Calculated properties

We ran DFT (r2SCAN) on an O atom (bonded to 2 In and 1 Ga; 3.28 Å from the defect) at an O vacancy (charge 0; the missing O was bonded to 1 In, 1 Ga and 1 Zn; nearest metals Ga at 1.5 Å, Zn at 1.7 Å, In at 2.1 Å, Ga at 2.8 Å and Ga at 3.3 Å) in amorphous InGaZnO₄ with a low mass density of 5.53 g cm⁻³ (remark: not checked against measurements; a learned potential made the glass; with the core hole its sign may differ) and found that its initial-state O 1s core-level binding energy shift relative to the O average in the defect-free film is 0.29 eV and its O 1s binding energy shift without final-state effects, relative to the same atom in the absence of the defect is 0.10 eV.